Calculated properties

aqueous [Sn(NH3)(OH)(H2O)2]⁺, distorted seesaw, singlet by ωB97M-V/SMD//B3LYP-D4 with no outer waters → tin–ammonia Wiberg bond order 0.46, Wiberg bond order of the Sn–hydroxide bond 0.66, WBI(Sn–OH₂) 0.21